First-principles data

HfRu2Zn in P4/mmm
functional: DFT-r2SCAN
unsigned on-site spin magnetic moment (Ru, w/ SOC): 0.32 μB
total spin moment M_spin with spin–orbit coupling (SOC): 0.58 μB per formula unit

CsCo2PuBr8 in R-3
functional: r2SCAN+U+rVV10
unsigned on-site spin magnetic moment (Co, w/ SOC): 2.57 μB
unsigned on-site spin magnetic moment (Pu, w/ SOC): 4.64 μB

Cs2PbCrBr6 in I4/mmm
functional: r2SCAN+U+rVV10
unsigned on-site spin magnetic moment (Cr, w/ SOC): 3.55 μB

Cm2H4Te in R-3m
functional: DFT-r2SCAN
Cm spin moment magnitude (with SOC): 6.13 μB

RaCuCmS3 in Cmcm
functional: r2SCAN+rVV10
Cm spin moment magnitude (with SOC): 6.45 μB

Rb2YPaSe4 in P2/m
functional: r2SCAN+rVV10
unsigned on-site spin magnetic moment (Pa, w/ SOC): 1.22 μB

NpAgSb2 in P4/nmm
functional: DFT-r2SCAN
unsigned on-site spin magnetic moment (Np, w/ SOC): 3.66 μB

SrEu2SbBr3 in P4/mmm
functional: r2SCAN+rVV10
unsigned on-site spin magnetic moment (Eu, w/ SOC): 6.86 μB
total spin moment M_spin with spin–orbit coupling (SOC): 13.95 μB per formula unit

Tl2CrTi2S6 in P-1
functional: DFT-r2SCAN
unsigned on-site spin magnetic moment (Cr, w/ SOC): 2.71 μB
unsigned on-site spin magnetic moment (Ti, w/ SOC): 0.37 μB

Rb2PbCuF6 in I4/m
functional: DFT-r2SCAN
unsigned on-site spin magnetic moment (Cu, w/ SOC): 0.75 μB

NaAgMnTe2 in P3m1
functional: r2SCAN+rVV10
unsigned on-site spin magnetic moment (Mn, w/ SOC): 4.35 μB

BiAl2Te4 in I4/m
functional: r2SCAN+rVV10
unsigned on-site spin magnetic moment (Bi, w/ SOC): 0.40 μB

CsGdTeS in P-6m2
functional: r2SCAN+rVV10
unsigned on-site spin magnetic moment (Gd, w/ SOC): 6.96 μB

Cs2RbOsO4 in C2
functional: DFT-r2SCAN
unsigned on-site spin magnetic moment (Os, w/ SOC): 0.32 μB
total spin moment M_spin with spin–orbit coupling (SOC): 0.97 μB per formula unit

Li3Ca2YbPb3 in P-6m2
functional: DFT-r2SCAN
unsigned on-site spin magnetic moment (Yb, w/ SOC): 0.20 μB

CaFeO2I in C2/m
functional: r2SCAN+U
unsigned on-site spin magnetic moment (Fe, w/ SOC): 3.81 μB

Na3Cd2UO6 in C2/m
functional: r2SCAN+U
unsigned on-site spin magnetic moment (U, w/ SOC): 0.85 μB
total spin moment M_spin with spin–orbit coupling (SOC): 0.95 μB per formula unit

Sr2EuTeO6 in P21/c
functional: DFT-r2SCAN
unsigned on-site spin magnetic moment (Eu, w/ SOC): 6.51 μB
total spin moment M_spin with spin–orbit coupling (SOC): 6.97 μB per formula unit

Ba2Y2CuPtO8 in Pnma
functional: DFT-r2SCAN
unsigned on-site spin magnetic moment (Cu, w/ SOC): 0.63 μB

Ba3FeSb2O9 in C2/m
functional: r2SCAN+U
unsigned on-site spin magnetic moment (Fe, w/ SOC): 3.44 μB

K3NpTi2Te6 in C2/m
functional: r2SCAN+rVV10
unsigned on-site spin magnetic moment (Np, w/ SOC): 3.62 μB
unsigned on-site spin magnetic moment (Ti, w/ SOC): 1.02 μB
total spin moment M_spin with spin–orbit coupling (SOC): 5.89 μB per formula unit

Sc5Co2IrIn2 in P4/mbm
functional: DFT-r2SCAN
unsigned on-site spin magnetic moment (Co, w/ SOC): 0.73 μB

GdReB4 in Pbam
functional: DFT-r2SCAN
unsigned on-site spin magnetic moment (Gd, w/ SOC): 6.91 μB

Li4NiOsO6 in C2
functional: r2SCAN+U
unsigned on-site spin magnetic moment (Ni, w/ SOC): 1.63 μB
unsigned on-site spin magnetic moment (Os, w/ SOC): 0.88 μB

VPd3Pt4 in C2/m
functional: DFT-r2SCAN
unsigned on-site spin magnetic moment (V, w/ SOC): 0.70 μB

RbTl2MoF6 in P2_1/c
functional: r2SCAN+U
unsigned on-site spin magnetic moment (Mo, w/ SOC): 1.76 μB
total spin moment M_spin with spin–orbit coupling (SOC): 3.00 μB per formula unit

Cs2KAuF6 in Fm-3m
functional: DFT-r2SCAN
unsigned on-site spin magnetic moment (Au, w/ SOC): 1.00 μB

NaBa3OsO6 in R-3c
functional: DFT-r2SCAN
unsigned on-site spin magnetic moment (Os, w/ SOC): 1.32 μB

InTiTe2 in P-3m1
functional: r2SCAN+rVV10
unsigned on-site spin magnetic moment (Ti, w/ SOC): 0.75 μB
total spin moment M_spin with spin–orbit coupling (SOC): 0.80 μB per formula unit

MnPtZnGa in I-4m2
functional: DFT-r2SCAN
unsigned on-site spin magnetic moment (Mn, w/ SOC): 3.84 μB

La2MnRh3Sb4 in P-4m2
functional: DFT-r2SCAN
unsigned on-site spin magnetic moment (Mn, w/ SOC): 3.97 μB
total spin moment M_spin with spin–orbit coupling (SOC): 4.02 μB per formula unit

CsPuSnCl6 in C2
functional: r2SCAN+rVV10
unsigned on-site spin magnetic moment (Pu, w/ SOC): 4.53 μB
total spin moment M_spin with spin–orbit coupling (SOC): 4.86 μB per formula unit